Calculated properties

compound  symmetry  system  functional  remark  electron affinity [eV]
HgNd₂O₄  C2/m, monoclinic  (100) face, outermost layer O, subsurface O and NdHg, from the bulk band edges  r²SCAN  4f levels left out  3.46
HgCdSe2  Cm  (30-1) surface, ending in HgCdSe2 over HgCdSe2, from the bulk band edges  HSE  -  5.35
PbSn3Te4  Cmmm  (010) surface, ending in PbSnTe2 over Sn2Te2, from the bulk band edges  r2SCAN+rVV10  -  3.62
KNaTeO₃·3H₂O  P31c, trigonal  (101̄0) face, outermost layer 2 O, subsurface H, from the bulk band edges  HSE  -  0.39
tetragonal spinel LiZnNbO4  P4322  (001) surface, ending in half a plane of Zn over O, from the bulk band edges  r²SCAN  -  3.79
Ni₂BaS₄  P2₁/m, monoclinic  (001) face, outermost layer a half layer of BaS, subsurface BaS, from the bulk band edges  r²SCAN  -  3.16
NiBa₂TeO₆  R3̄m, rhombohedral  (101̄4) face, outermost layer a half layer of Ba, subsurface O, from the bulk band edges  r2SCAN+U  -  1.41
BaH2TeO2F4  Pmn21  (010) surface, ending in 2 O over 2 H, from the bulk band edges  r²SCAN  -  1.74
inverse spinel Al₂NiO₄  P4₁22, tetragonal  (001) face, outermost layer a half layer of Al, subsurface NiAlO₄, from the bulk band edges  HSE  -  1.42
W₂InScO₈  P3̄m1, trigonal  (101̄2) face, outermost layer a half layer of O, subsurface O, from the bulk band edges  HSE  -  3.01
pseudobrookite TiGa₂O₅  -  (100) face, outermost layer TiGa2O5, subsurface TiGa2O5, from the bulk band edges  r²SCAN  -  3.60
Bi3ScS6  R-3  (11-20) surface, ending in Bi over S, from the bulk band edges  HSE  -  3.50
TmTlTe₂  R3̄m, rhombohedral  (0001) face, outermost layer a half layer of Tl, subsurface Te, from the bulk band edges  r2SCAN+rVV10  4f levels left out  2.48
AlGaSrTe₄  P4/nbm, tetragonal  (100) face, outermost layer 2 Te, subsurface SrGaAl, from the bulk band edges  r2SCAN+rVV10  -  4.48
RbSbBrF₃  P1̄, triclinic  (11̄0) face, outermost layer F, subsurface Sb, from the bulk band edges  r²SCAN  -  2.14
BeCdO₂  I4̄2d, tetragonal  (110) face, outermost layer O, subsurface CdBe, from the bulk band edges  r²SCAN  -  4.25
MgCu₂SiTe₃S  Cm, monoclinic  (111̄) face, outermost layer Te, subsurface Si, from the bulk band edges  r2SCAN+rVV10  -  4.12
Sn₂Sr₃O₇  I4/mmm, tetragonal  (001) face, outermost layer O, subsurface Sr, from the bulk band edges  HSE  -  1.54
scheelite WCaO₄  -  (112) face, outermost layer O, subsurface O, from the bulk band edges  r²SCAN  -  3.31
C11H18CdO10  P-1  (010) surface, ending in 4 H (out of H4O) over H, CHO, O (out of H4O) and H, from the bulk band edges  HSE  -  1.16
CaB₂C₂  I4/mcm, tetragonal  (103) face, outermost layer BC, subsurface Ca, from the bulk band edges  HSE  -  3.02
Cd3Te2Se  Cc  (010) surface, ending in Cd2TeSe over Cd, from the bulk band edges  HSE  -  4.39
ZrAl₂Er₂Ba₅O₁₃  P6₃/mmc, hexagonal  (101̄0) face, outermost layer Al₂O (out of Ba₃Er₂Al₂O₃), subsurface a half layer of O, Ba₃Er₂O₂ (out of Ba₃Er₂Al₂O₃) and 4 O, from the bulk band edges  r²SCAN  4f levels left out  1.54
BaGe₄O₉  P321, trigonal  (101̄1) face, outermost layer a half layer of O, subsurface Ge₂O₃, from the bulk band edges  HSE  -  3.49
Rb3BiSe3  P213  (210) surface, ending in Bi over Rb, from the bulk band edges  HSE  -  1.67
SrHf4(AsO4)6  R-3  (0001) surface, ending in Hf over 3 O, from the bulk band edges  r²SCAN  -  2.77
CrTiWO6  P42nm  (110) surface, ending in 3 O over Cr2Ti2W2O6, from the bulk band edges  r2SCAN+U  -  4.98
GaLaOS₂  Pbcm, orthorhombic  (010) face, outermost layer S, subsurface La, from the bulk band edges  r²SCAN  -  3.69
SnBeAg₂S₄  I4̄2m, tetragonal  (110) face, outermost layer a half layer of Ag, subsurface S, from the bulk band edges  r²SCAN  -  5.11
Ir₃Si₇  Im3̄m, cubic  (211) face, outermost layer 2 Si, subsurface Ir₃Si₃, from the bulk band edges  HSE  -  3.82
K2NiF4-type SnSr₂O₄  I4/mmm, tetragonal  (110) face, outermost layer a half layer of O, subsurface Sr₂SnO₂, from the bulk band edges  r²SCAN  -  2.64
Cu₂BaGeS₄  P3₁21, trigonal  (101̄0) face, outermost layer S, subsurface S and BaCu, from the bulk band edges  HSE  -  2.84